DFT results

When GaCl3 adsorbed on clean (100) surface of TiN (1.16 nm² periodic slab model) is calculated with transition-state theory on r²SCAN+rVV10 (remark: not checked against measurements; the adsorbed molecule has a nearly broken bond), the E$_{a}$(molecular desorption, 250 °C) in the Arrhenius rate law is 3.31 eV, the log10 of the prefactor of molecular desorption in s⁻¹ at 250 °C is 16.2, the lg(k$_{des}$/s⁻¹), molecular desorption, T = 150 °C is -23.3, the lg(k$_{des}$/s⁻¹), molecular desorption, T = 250 °C is -15.7, the lg(k$_{des}$/s⁻¹), molecular desorption, T = 350 °C is -10.6 and the lg(k$_{des}$/s⁻¹), molecular desorption, T = 450 °C is -7.0.
We ran transition-state theory on HSE06-D3(BJ)//r²SCAN+rVV10 on MoO2Cl2 adsorbed on a full inhibitor layer of (dimethylamino)trimethylsilane (bound by SiMe3(NMe2) + H* → SiC3H9* + C2H7N; 3.4 per nm²), less one molecule per cell, on a-TiO$_{2}$ (4.1 OH/nm²) (1.46 nm² periodic slab model) (remark: not checked against measurements; one patch of a glass that a learned potential made; with estimated vibrations) and found that its E$_{a}$(molecular desorption, 400 °C) in the Arrhenius rate law is 0.95 eV, its lg(k$_{des}$/s⁻¹), molecular desorption, T = 250 °C is 9.5, its lg(k$_{des}$/s⁻¹), molecular desorption, T = 400 °C is 11.5 and its lg(k$_{des}$/s⁻¹), molecular desorption, T = 550 °C is 12.8.
We ran transition-state theory on optB88-vdW//r²SCAN+rVV10 on trimethylaluminium adsorbed on a full inhibitor layer of acetic acid (bound by AcOH → C2H3O2* + ½ H2; 7.6 per nm²), less one molecule per cell, on bare Ru(0001) (1.57 nm² cell) (remark: not checked against measurements; the inhibitors move aside, over an unknown barrier; with estimated vibrations) and found that its E$_{a}$(molecular desorption, 250 °C) in the Arrhenius rate law is 0.78 eV, its lg(k$_{des}$/s⁻¹), molecular desorption, T = 150 °C is 9.2, its lg(k$_{des}$/s⁻¹), molecular desorption, T = 250 °C is 11.0 and its lg(k$_{des}$/s⁻¹), molecular desorption, T = 350 °C is 12.2.
We ran transition-state theory on HSE06-D3(BJ)//r²SCAN+rVV10 on HfCl4 adsorbed on a full inhibitor layer of butanoic acid (bound by nPrCOOH + NH2* → C4H7O2* + NH3; 4.3 per nm²) on amorphous Si$_{3}$N$_{4}$ with 4.3×10¹⁴ cm⁻² NH$_{2}$ and 4.3×10¹⁴ cm⁻² NH (1.16 nm² periodic slab model) (remark: not checked against measurements; one patch of a glass that a learned potential made; the slab has a lower form; with estimated vibrations) and found that its E$_{a}$(molecular desorption, 250 °C) in the Arrhenius rate law is 1.33 eV, its lg(k$_{des}$/s⁻¹), molecular desorption, T = 150 °C is 3.0, its lg(k$_{des}$/s⁻¹), molecular desorption, T = 250 °C is 6.0 and its lg(k$_{des}$/s⁻¹), molecular desorption, T = 350 °C is 8.1.
We ran transition-state theory on optB88-vdW//r²SCAN+rVV10 on tetrakis(dimethylamido)hafnium adsorbed on a full inhibitor layer of bis(dimethylamino)dimethylsilane (bound by SiMe2(NMe2)2 → SiC4H12N* + C2H6N*; 1.3 per nm²), less one molecule per cell, on W (110), bare (1.48 nm² periodic slab model) (remark: not checked against measurements; with estimated vibrations) and found that its E$_{a}$(molecular desorption, 250 °C) in the Arrhenius rate law is 2.19 eV, its lg(k$_{des}$/s⁻¹), molecular desorption, T = 150 °C is -2.5, its lg(k$_{des}$/s⁻¹), molecular desorption, T = 250 °C is 2.5 and its lg(k$_{des}$/s⁻¹), molecular desorption, T = 350 °C is 5.9.
We ran transition-state theory on HSE06-D3(BJ)//r²SCAN+rVV10 on aniline adsorbed on a-Al$_{2}$O$_{3}$ (7.2 OH/nm²) (1.11 nm² periodic slab model) (remark: not checked against measurements; one patch of a glass that a learned potential made; the slab has a lower form) and found that its E$_{a}$(molecular desorption, 250 °C) in the Arrhenius rate law is 1.37 eV, its lg(k$_{des}$/s⁻¹), molecular desorption, T = 150 °C is 1.7, its lg(k$_{des}$/s⁻¹), molecular desorption, T = 250 °C is 4.8, its lg(k$_{des}$/s⁻¹), molecular desorption, T = 350 °C is 6.9 and its lg(k$_{des}$/s⁻¹), molecular desorption, T = 450 °C is 8.4.
When SiHCl3 adsorbed on dried amorphous SiO2, with strained, exposed Si and 1.4 free OH per nm² (1.45 nm² cell) is calculated with transition-state theory on r²SCAN+rVV10 (remark: not checked against measurements; one patch of a glass that a learned potential made; the slab has a lower form), the E$_{a}$(molecular desorption, 250 °C) in the Arrhenius rate law is 0.46 eV, the log10 of the prefactor of molecular desorption in s⁻¹ at 250 °C is 16.0, the lg(k$_{des}$/s⁻¹), molecular desorption, T = 150 °C is 10.5, the lg(k$_{des}$/s⁻¹), molecular desorption, T = 250 °C is 11.6, the lg(k$_{des}$/s⁻¹), molecular desorption, T = 350 °C is 12.3 and the lg(k$_{des}$/s⁻¹), molecular desorption, T = 450 °C is 12.8.
When methoxo(methyl)bis(methylcyclopentadienyl)hafnium adsorbed on a full inhibitor layer of (dimethylamino)trimethylsilane (bound by SiMe3(NMe2) + H* → SiC3H9* + C2H7N; 2.5 per nm²) on amorphous HfO2 with 6.7 OH per nm² (1.19 nm² cell) is calculated with transition-state theory on r²SCAN+rVV10 (remark: not checked against measurements; one patch of a glass that a learned potential made; with estimated vibrations), the E$_{a}$(molecular desorption, 250 °C) in the Arrhenius rate law is 0.71 eV, the log10 of the prefactor of molecular desorption in s⁻¹ at 250 °C is 18.8, the lg(k$_{des}$/s⁻¹), molecular desorption, T = 150 °C is 10.3, the lg(k$_{des}$/s⁻¹), molecular desorption, T = 250 °C is 11.9 and the lg(k$_{des}$/s⁻¹), molecular desorption, T = 350 °C is 13.0.